Computed values

We ran LC-ωPBE-D3(BJ)/SMD//B3LYP-D4 on the aqueous cleavage of the B-O bond of B(OH)2-OB(OH)2 (a cluster model of B2O3) by OH⁻ (3 further explicit waters, etchant at 1 mol/L, associative path) (remark: this method missed its lab check; the change with temperature is unreliable) and found that its base-10 logarithm of the per-bond Eyring rate in s⁻¹ at 80 °C and an etchant concentration of 1 mol L⁻¹ is 5.8.